## CaNaAuGeS4 (C2), -1.5% biaxial strain in the (010) plane
DFT (PBEsol) results
electron band mass: 0.55 m_0